DFT results

Crystal	System	Method	Remark	Number of back bonds broken in the simulation cell
amorphous HfO₂ after Br-for-OH substitution at 0.8 nm⁻², from an initial OH coverage of 6.7 nm⁻²	1.20 nm² cell	r2SCAN+rVV10	one patch of a glass that a learned potential made	0.0
Si0.5Ge0.5(100), with OH on each dimer's Si and H on its Ge, on alternate sides of the row, after replacing 3.3 OH per nm² by Cl	1.23 nm² cell	r2SCAN+rVV10	one random arrangement of the alloy	0.0
restructured amorphous Al₂O₃ surface bearing OH groups following uptake of 5.4 HCl per nm²	1.11 nm² cell	r2SCAN+rVV10	a rebuilt layer, which a real surface needn't reach; one patch of a glass that a learned potential made	4
a-InGaZnO₄ with surface OH (rearranged structure) after OH → F exchange at 3.4 sites/nm²	1.16 nm² cell	r2SCAN+rVV10	one patch of a glass that a learned potential made	0.0
H-covered Si(111) at 2.6 H atoms/nm², starting from the clean (2×2) reconstruction with adatoms and rest atoms	1.53 nm² cell	r2SCAN+rVV10	a rebuilt layer, which a real surface needn't reach	6
initially bare bixbyite In2O3(111), after replacing 5.1 O per nm² by S	1.78 nm² cell	r2SCAN+rVV10	-	0.0
initially bare monoclinic ZrO2(-111), after adsorbing 5.3 HF per nm²	1.33 nm² cell	r2SCAN+rVV10	a rebuilt layer, which a real surface needn't reach	5
hydroxylated (0001) surface of α-quartz SiO₂, initially with 9.7 geminal silanol groups nm⁻², after adsorbing 5.6 HCl nm⁻²	1.44 nm² cell	r2SCAN+rVV10	-	0.0